Simulation summary

r²SCAN predicts that Lu3(SeO3)4F (P63, hexagonal) has a shear modulus of 28.3 GPa, a Young's modulus of 71.8 GPa, a Poisson ratio of 0.27, a density of 5.82 g/cm³, a hydrostatic bulk modulus of 51.7 GPa and a universal anisotropy index of 0.33.
r²SCAN gives La2Pt3AuAl4 (P-4m2, tetragonal) a shear modulus of 22.9 GPa, a Young's modulus of 64.7 GPa, a Poisson ratio of 0.41, a density of 9.76 g/cm³, a hydrostatic bulk modulus of 119 GPa and a universal anisotropy index of 3.5.
r²SCAN+rVV10 gives C24H22N4O6 (P-1, triclinic) a shear modulus of 7.3 GPa, a Young's modulus of 19.1 GPa, a Poisson ratio of 0.31, a density of 1.53 g/cm³, a hydrostatic bulk modulus of 12.8 GPa and a universal anisotropy index of 6.0.
r²SCAN gives Ir2NbAl (P4/mmm, tetragonal) a shear modulus of 142 GPa, a Young's modulus of 362 GPa, a Poisson ratio of 0.27, a density of 14.3 g/cm³, a hydrostatic bulk modulus of 266 GPa and a universal anisotropy index of 0.16.